| compound | system | functional | remark | equilibrium charge state for E$_F$ = E$_{VBM}$ of 4H-SiC [e] | stable charge state at the CBM of 4H-SiC [e] |
|---|---|---|---|---|---|
| near-interfacial dangling bond on a C atom that replaces a top-layer Si and bonds to three other C atoms in SiO$_2$-covered polar-face 4H-SiC (model 4) | at a depth of 1.1 Å in 4H-SiC, measured from interface 1 between its Si face (0001) and SiO$_2$ | TASK | one site in one model; shallow levels aren't counted | 1 | 0.00 |